| Compound | Case | Theory | Smallest-magnitude principal value of the ¹³C hyperfine tensor [MHz] | ¹³C hyperfine tensor eigenvalue with the second-largest absolute value [MHz] | A(¹³C) principal value (largest in magnitude) [MHz] | Core spin-polarisation contribution to the ¹³C Fermi contact term [MHz] |
|---|---|---|---|---|---|---|
| diamond (carbon) | Rh_C, charge 0, spin 1/2, about C3v symmetry, nucleus: C with 4 C at 1.52 to 1.55 Å, 2.26 Å from the atom with the most spin, mean of 3 alike | HSE06 | 35.1 | 35.2 | 44.4 | -2.35 |
| 4H-silicon carbide | vanadium-on-Si substitution neighboring a Mg-on-Si substitution, 4H polytype, charge +1, spin 1, on the hexagonal site of Si and the quasi-cubic site of Si, about Cs symmetry, nucleus: C with 3 Si at 1.84 to 1.86 Å and 1 Mg at 2.13 Å, with the most spin, mean of 2 alike | HSE06 | -2.40 | -3.28 | 62.2 | -25.3 |